Relaxed structures from a DFT study of SiHCl3 adsorbed on Si-terminated PtSi(011) (axes b < a < c) precovered with 5.1 F per nm²

They can include metastable forms and reference structures, such as a clean host or a free molecule. Learned potentials proposed many of the starting structures, and made any amorphous part.

A slab (Cl3F8HPt48Si49), relaxed in rev-vdW-DF2 with the first 48 atoms held:
109
Lattice="13.2958 0 0 -5.9615 11.8844 0 0 0 27.5" pbc="T T F"
Si 6.135 1.099 6
Si 12.101 1.52 6
Si 1.321 4.07 6
Si 7.286 4.491 6
Si -3.494 7.041 6
Si 2.472 7.462 6
Si 4.988 10.012 6
Si -2.342 10.433 6
Pt 3.877 0.831 6.859
Pt 8.06 2.352 6.859
Pt -0.938 3.802 6.859
Pt 3.245 5.323 6.859
Pt 7.544 6.773 6.859
Pt -1.569 8.294 6.859
Pt 2.729 9.744 6.859
Pt 6.912 11.265 6.859
Pt 10.164 0.376 7.21
Pt 1.167 1.826 7.21
Pt 5.35 3.347 7.21
Pt 9.648 4.797 7.21
Pt 0.535 6.318 7.21
Pt 4.834 7.768 7.21
Pt -4.279 9.289 7.21
Pt 0.019 10.739 7.21
Si 7.906 0.108 8.069
Si 10.422 2.658 8.069
Si 3.091 3.079 8.069
Si 5.607 5.629 8.069
Si -1.723 6.051 8.069
Si 0.793 8.601 8.069
Si 6.758 9.022 8.069
Si -4.021 11.572 8.069
Si 4.608 0.151 9.099
Si 7.124 2.701 9.099
Si -0.206 3.122 9.099
Si 2.31 5.672 9.099
Si 8.275 6.093 9.099
Si -2.505 8.643 9.099
Si 3.461 9.065 9.099
Si 5.977 11.615 9.099
Pt 0.567 0.984 9.958
Pt 4.866 2.433 9.958
Pt 9.049 3.955 9.958
Pt 0.051 5.405 9.958
Pt 4.234 6.926 9.958
Pt 8.533 8.376 9.958
Pt -0.58 9.897 9.958
Pt 3.719 11.347 9.958
Pt 6.939 0.464 10.266
Pt 11.179 1.954 10.271
Pt 2.123 3.44 10.27
Pt 6.361 4.926 10.265
Pt -2.689 6.409 10.271
Pt 1.549 7.897 10.272
Pt 5.789 9.382 10.272
Pt -3.269 10.868 10.271
Si 2.85 1.296 11.077
Si 8.936 1.642 11.07
Si -1.962 4.266 11.08
Si 4.117 4.618 11.076
Si 6.516 7.239 11.074
Si -0.693 7.586 11.078
Si 1.71 10.204 11.086
Si 7.784 10.558 11.083
Si -0.456 1.204 12.293
Si 5.514 1.617 12.282
Si 8.033 4.179 12.283
Si 0.707 4.594 12.291
Si 3.21 7.152 12.296
Si 9.192 7.562 12.287
Si -1.607 10.116 12.286
Si 4.378 10.531 12.298
Pt 10.492 0.958 13.073
Pt 7.818 1.897 13.15
Pt 1.535 2.384 13.072
Pt 5.682 3.924 13.056
Pt 10.021 5.353 13.074
Pt 0.869 6.902 13.077
Pt 5.205 8.319 13.081
Pt -3.948 9.869 13.073
Pt 0.383 11.297 13.059
Pt 3.565 0.415 13.167
Pt -1.245 3.388 13.171
Pt 3.013 4.863 13.169
Pt 7.239 6.353 13.155
Pt -1.802 7.831 13.167
Pt 2.423 9.341 13.191
Pt 6.682 10.802 13.178
Si 1.304 0.146 14.107
Si 3.787 2.714 14.101
Si 9.78 3.114 14.102
Si -1.027 5.685 14.109
Si 4.98 6.071 14.101
Si 7.46 8.645 14.104
Si 0.145 9.062 14.106
Si 2.621 11.649 14.098
F 1.058 0.286 15.686
F 4.029 2.545 15.677
F 9.513 3.241 15.678
F -0.793 5.517 15.686
F 4.778 6.14 15.688
F 7.723 8.439 15.672
F -0.129 9.207 15.679
F 2.767 11.583 15.696
Cl 3.15 8.593 16.827
Cl 5.681 10.802 16.915
Si 4.188 9.914 18.004
H 3.271 10.946 18.519
Cl 5.028 8.884 19.553

A slab (Cl3F8HPt48Si49), relaxed in rev-vdW-DF2 with the first 48 atoms held:
109
Lattice="13.2958 0 0 -5.9615 11.8844 0 0 0 27.5" pbc="T T F"
Si 6.135 1.099 6
Si 12.101 1.52 6
Si 1.321 4.07 6
Si 7.286 4.491 6
Si -3.494 7.041 6
Si 2.472 7.462 6
Si 4.988 10.012 6
Si -2.342 10.433 6
Pt 3.877 0.831 6.859
Pt 8.06 2.352 6.859
Pt -0.938 3.802 6.859
Pt 3.245 5.323 6.859
Pt 7.544 6.773 6.859
Pt -1.569 8.294 6.859
Pt 2.729 9.744 6.859
Pt 6.912 11.265 6.859
Pt 10.164 0.376 7.21
Pt 1.167 1.826 7.21
Pt 5.35 3.347 7.21
Pt 9.648 4.797 7.21
Pt 0.535 6.318 7.21
Pt 4.834 7.768 7.21
Pt -4.279 9.289 7.21
Pt 0.019 10.739 7.21
Si 7.906 0.108 8.069
Si 10.422 2.658 8.069
Si 3.091 3.079 8.069
Si 5.607 5.629 8.069
Si -1.723 6.051 8.069
Si 0.793 8.601 8.069
Si 6.758 9.022 8.069
Si -4.021 11.572 8.069
Si 4.608 0.151 9.099
Si 7.124 2.701 9.099
Si -0.206 3.122 9.099
Si 2.31 5.672 9.099
Si 8.275 6.093 9.099
Si -2.505 8.643 9.099
Si 3.461 9.065 9.099
Si 5.977 11.615 9.099
Pt 0.567 0.984 9.958
Pt 4.866 2.433 9.958
Pt 9.049 3.955 9.958
Pt 0.051 5.405 9.958
Pt 4.234 6.926 9.958
Pt 8.533 8.376 9.958
Pt -0.58 9.897 9.958
Pt 3.719 11.347 9.958
Pt 6.937 0.468 10.274
Pt 11.176 1.955 10.27
Pt 2.124 3.437 10.266
Pt 6.364 4.925 10.271
Pt -2.691 6.41 10.271
Pt 1.547 7.897 10.266
Pt 5.792 9.38 10.27
Pt -3.265 10.869 10.272
Si 2.855 1.293 11.082
Si 8.933 1.644 11.08
Si -1.964 4.267 11.079
Si 4.121 4.613 11.074
Si 6.52 7.237 11.078
Si -0.697 7.589 11.077
Si 1.701 10.209 11.077
Si 7.788 10.556 11.078
Si -0.458 1.204 12.287
Si 5.522 1.614 12.296
Si 8.026 4.173 12.291
Si 0.702 4.586 12.285
Si 3.217 7.146 12.285
Si 9.189 7.562 12.292
Si -1.605 10.119 12.297
Si 4.377 10.534 12.287
Pt 10.495 0.957 13.072
Pt 1.535 2.385 13.059
Pt 5.679 3.924 13.072
Pt 10.015 5.353 13.076
Pt 0.869 6.893 13.055
Pt 5.205 8.324 13.071
Pt -3.95 9.869 13.079
Pt 0.387 11.287 13.086
Pt 3.566 0.419 13.181
Pt 7.826 1.887 13.171
Pt -1.25 3.387 13.169
Pt 3.01 4.863 13.159
Pt 7.235 6.356 13.168
Pt -1.801 7.832 13.171
Pt 2.427 9.326 13.159
Pt 6.679 10.802 13.166
Si 1.291 0.151 14.104
Si 3.776 2.721 14.104
Si 9.78 3.113 14.109
Si -1.028 5.683 14.104
Si 4.967 6.083 14.102
Si 7.45 8.653 14.106
Si 0.168 9.037 14.104
Si 2.643 11.622 14.104
F 0.993 0.325 15.669
F 3.969 2.603 15.69
F 9.524 3.245 15.687
F -0.784 5.517 15.68
F 4.706 6.216 15.678
F 7.679 8.479 15.684
F -0.011 9.091 15.694
F 2.889 11.447 15.679
Cl 5.713 0.186 17.009
Cl -2.86 9.966 16.977
Si -1.82 11.332 18.095
Cl 2.896 0.979 18.61
H -1.303 10.672 19.308

A slab (Cl3F8HPt48Si49), relaxed in rev-vdW-DF2 with the first 48 atoms held:
109
Lattice="13.2958 0 0 -5.9615 11.8844 0 0 0 27.5" pbc="T T F"
Si 6.135 1.099 6
Si 12.101 1.52 6
Si 1.321 4.07 6
Si 7.286 4.491 6
Si -3.494 7.041 6
Si 2.472 7.462 6
Si 4.988 10.012 6
Si -2.342 10.433 6
Pt 3.877 0.831 6.859
Pt 8.06 2.352 6.859
Pt -0.938 3.802 6.859
Pt 3.245 5.323 6.859
Pt 7.544 6.773 6.859
Pt -1.569 8.294 6.859
Pt 2.729 9.744 6.859
Pt 6.912 11.265 6.859
Pt 10.164 0.376 7.21
Pt 1.167 1.826 7.21
Pt 5.35 3.347 7.21
Pt 9.648 4.797 7.21
Pt 0.535 6.318 7.21
Pt 4.834 7.768 7.21
Pt -4.279 9.289 7.21
Pt 0.019 10.739 7.21
Si 7.906 0.108 8.069
Si 10.422 2.658 8.069
Si 3.091 3.079 8.069
Si 5.607 5.629 8.069
Si -1.723 6.051 8.069
Si 0.793 8.601 8.069
Si 6.758 9.022 8.069
Si -4.021 11.572 8.069
Si 4.608 0.151 9.099
Si 7.124 2.701 9.099
Si -0.206 3.122 9.099
Si 2.31 5.672 9.099
Si 8.275 6.093 9.099
Si -2.505 8.643 9.099
Si 3.461 9.065 9.099
Si 5.977 11.615 9.099
Pt 0.567 0.984 9.958
Pt 4.866 2.433 9.958
Pt 9.049 3.955 9.958
Pt 0.051 5.405 9.958
Pt 4.234 6.926 9.958
Pt 8.533 8.376 9.958
Pt -0.58 9.897 9.958
Pt 3.719 11.347 9.958
Pt 6.938 0.468 10.272
Pt 11.174 1.954 10.267
Pt 2.124 3.438 10.265
Pt 6.364 4.925 10.274
Pt -2.692 6.411 10.27
Pt 1.547 7.898 10.27
Pt 5.792 9.38 10.271
Pt -3.266 10.868 10.271
Si 2.856 1.293 11.077
Si 8.931 1.646 11.083
Si -1.965 4.267 11.073
Si 4.122 4.613 11.076
Si 6.519 7.237 11.081
Si -0.696 7.587 11.077
Si 1.703 10.209 11.08
Si 7.788 10.556 11.079
Si -0.457 1.196 12.284
Si 5.525 1.617 12.297
Si 8.023 4.174 12.296
Si 0.705 4.594 12.283
Si 3.214 7.151 12.287
Si 9.186 7.559 12.291
Si -1.601 10.119 12.292
Si 4.375 10.529 12.289
Pt 10.498 0.954 13.061
Pt 1.531 2.382 13.054
Pt 5.674 3.921 13.087
Pt 10.017 5.35 13.071
Pt 0.866 6.899 13.069
Pt 5.205 8.324 13.074
Pt -3.946 9.866 13.075
Pt 0.391 11.293 13.08
Pt 3.567 0.416 13.172
Pt 7.832 1.891 13.182
Pt -1.242 3.384 13.156
Pt 3.007 4.866 13.158
Pt 7.233 6.355 13.172
Pt -1.803 7.831 13.166
Pt 2.421 9.329 13.169
Pt 6.682 10.799 13.17
Si 1.3 0.144 14.104
Si 3.761 2.717 14.097
Si 9.799 3.11 14.104
Si -1.029 5.681 14.101
Si 4.963 6.087 14.107
Si 7.454 8.652 14.11
Si 0.154 9.051 14.105
Si 2.648 11.624 14.108
F 1.045 0.289 15.681
F 3.879 2.586 15.693
F 9.62 3.233 15.69
F -0.792 5.507 15.677
F 4.692 6.226 15.681
F 7.688 8.482 15.687
F -0.103 9.169 15.683
F 2.922 11.444 15.677
Cl 5.812 0.268 16.967
Cl 6.731 3.491 16.959
Si 5.911 1.985 18.081
H 4.559 2.37 18.522
Cl 7.104 1.651 19.704

A slab (Cl3F8HPt48Si49), relaxed in rev-vdW-DF2 with the first 48 atoms held:
109
Lattice="13.2958 0 0 -5.9615 11.8844 0 0 0 27.5" pbc="T T F"
Si 6.135 1.099 6
Si 12.101 1.52 6
Si 1.321 4.07 6
Si 7.286 4.491 6
Si -3.494 7.041 6
Si 2.472 7.462 6
Si 4.988 10.012 6
Si -2.342 10.433 6
Pt 3.877 0.831 6.859
Pt 8.06 2.352 6.859
Pt -0.938 3.802 6.859
Pt 3.245 5.323 6.859
Pt 7.544 6.773 6.859
Pt -1.569 8.294 6.859
Pt 2.729 9.744 6.859
Pt 6.912 11.265 6.859
Pt 10.164 0.376 7.21
Pt 1.167 1.826 7.21
Pt 5.35 3.347 7.21
Pt 9.648 4.797 7.21
Pt 0.535 6.318 7.21
Pt 4.834 7.768 7.21
Pt -4.279 9.289 7.21
Pt 0.019 10.739 7.21
Si 7.906 0.108 8.069
Si 10.422 2.658 8.069
Si 3.091 3.079 8.069
Si 5.607 5.629 8.069
Si -1.723 6.051 8.069
Si 0.793 8.601 8.069
Si 6.758 9.022 8.069
Si -4.021 11.572 8.069
Si 4.608 0.151 9.099
Si 7.124 2.701 9.099
Si -0.206 3.122 9.099
Si 2.31 5.672 9.099
Si 8.275 6.093 9.099
Si -2.505 8.643 9.099
Si 3.461 9.065 9.099
Si 5.977 11.615 9.099
Pt 0.567 0.984 9.958
Pt 4.866 2.433 9.958
Pt 9.049 3.955 9.958
Pt 0.051 5.405 9.958
Pt 4.234 6.926 9.958
Pt 8.533 8.376 9.958
Pt -0.58 9.897 9.958
Pt 3.719 11.347 9.958
Pt 6.937 0.468 10.271
Pt 11.176 1.956 10.27
Pt 2.125 3.437 10.269
Pt 6.363 4.926 10.27
Pt -2.691 6.41 10.271
Pt 1.547 7.897 10.268
Pt 5.791 9.38 10.269
Pt -3.265 10.868 10.271
Si 2.854 1.293 11.084
Si 8.934 1.645 11.078
Si -1.964 4.267 11.079
Si 4.12 4.615 11.075
Si 6.519 7.237 11.079
Si -0.696 7.587 11.078
Si 1.703 10.209 11.076
Si 7.788 10.557 11.076
Si -0.457 1.206 12.287
Si 5.521 1.618 12.294
Si 8.027 4.176 12.291
Si 0.704 4.589 12.287
Si 3.214 7.147 12.287
Si 9.189 7.563 12.291
Si -1.605 10.121 12.294
Si 4.375 10.533 12.286
Pt 10.495 0.958 13.068
Pt 1.534 2.384 13.07
Pt 5.681 3.929 13.068
Pt 10.016 5.354 13.075
Pt 0.867 6.897 13.065
Pt 5.204 8.323 13.071
Pt -3.949 9.872 13.074
Pt 0.388 11.293 13.076
Pt 3.566 0.421 13.183
Pt 7.826 1.889 13.169
Pt -1.249 3.388 13.169
Pt 3.009 4.864 13.162
Pt 7.236 6.359 13.169
Pt -1.802 7.833 13.169
Pt 2.423 9.328 13.162
Pt 6.677 10.801 13.161
Si 1.289 0.147 14.104
Si 3.781 2.724 14.1
Si 9.781 3.114 14.108
Si -1.029 5.685 14.106
Si 4.968 6.085 14.105
Si 7.452 8.656 14.107
Si 0.159 9.05 14.1
Si 2.645 11.623 14.098
F 0.987 0.288 15.671
F 4.016 2.59 15.682
F 9.52 3.241 15.684
F -0.789 5.516 15.681
F 4.71 6.215 15.681
F 7.685 8.492 15.684
F -0.065 9.159 15.683
F 2.889 11.452 15.674
H 6.299 0.822 16.301
Cl -2.115 11.386 17.055
Si 5.637 0.376 17.545
Cl 0.855 10.9 18.503
Cl 5.308 1.977 18.763
